DFT results

[r2SCAN+rVV10] Ca2GaGeP in No. 11: Ga–P nearest-neighbor distance = 2.27 Å, Ga–Ge nearest-neighbor distance = 2.47 Å, Ca–P nearest-neighbor distance = 2.79 Å
[r²SCAN] pyrochlore Bi2Ti2O7: Ti–O nearest-neighbor distance = 1.98 Å, Bi–O nearest-neighbor distance = 2.23 Å
[r2SCAN+rVV10] TlLaCl4 in No. 62: La–Cl nearest-neighbor distance = 2.89 Å, Tl–Cl nearest-neighbor distance = 3.13 Å
[r²SCAN] Ti4GaSnC2 in P-6m2: Ti–C nearest-neighbor distance = 2.12 Å, Ti–Ga nearest-neighbor distance = 2.82 Å, Ti–Sn nearest-neighbor distance = 2.95 Å
[r²SCAN] CoNi2Cu in No. 160: Co–Ni nearest-neighbor distance = 2.46 Å, dNN(Cu–Cu) = 2.47 Å
[r²SCAN] Zr5FeBi3 in P-62m: dNN(Fe–Fe) = 2.65 Å, Zr–Fe nearest-neighbor distance = 2.68 Å, dNN(Zr–Zr) = 2.91 Å, Zr–Bi nearest-neighbor distance = 2.98 Å
[r²SCAN] Fe3Rh2Pd3 in No. 47: Fe–Rh nearest-neighbor distance = 2.56 Å, Fe–Pd nearest-neighbor distance = 2.60 Å, dNN(Pd–Pd) = 2.70 Å
[r²SCAN] Zr3Co2IrGa3 in No. 189: Ir–Ga nearest-neighbor distance = 2.57 Å, Co–Ga nearest-neighbor distance = 2.58 Å, Zr–Co nearest-neighbor distance = 2.73 Å
[r²SCAN] CrFeNi6 in P4/mmm: Fe–Ni nearest-neighbor distance = 2.47 Å, dNN(Ni–Ni) = 2.47 Å, Cr–Ni nearest-neighbor distance = 2.50 Å
[r²SCAN] Y2Pd3Ga5 in No. 72: Pd–Ga nearest-neighbor distance = 2.47 Å, Y–Ga nearest-neighbor distance = 3.08 Å
[r2SCAN+rVV10] LiTl2GdCl6 in No. 2: Li–Cl nearest-neighbor distance = 2.50 Å, Gd–Cl nearest-neighbor distance = 2.64 Å, Tl–Cl nearest-neighbor distance = 3.24 Å
[r²SCAN] LiBaAlAs2 in No. 12: Al–As nearest-neighbor distance = 2.45 Å, Li–As nearest-neighbor distance = 2.51 Å, Ba–As nearest-neighbor distance = 3.24 Å
[r²SCAN] Ce4OS4Cl2 in No. 36: Ce–O nearest-neighbor distance = 2.33 Å, Ce–S nearest-neighbor distance = 2.81 Å, Ce–Cl nearest-neighbor distance = 2.90 Å
[r²SCAN] LaAu2Sn2 in No. 139: dNN(Au–Au) = 2.66 Å, Au–Sn nearest-neighbor distance = 2.83 Å, La–Au nearest-neighbor distance = 3.43 Å
[r²SCAN] Sr2Al3 in No. 43: dNN(Al–Al) = 2.72 Å, Sr–Al nearest-neighbor distance = 3.30 Å
[r2SCAN+rVV10] Rb2VS3 in No. 12: V–S nearest-neighbor distance = 2.15 Å, Rb–S nearest-neighbor distance = 3.27 Å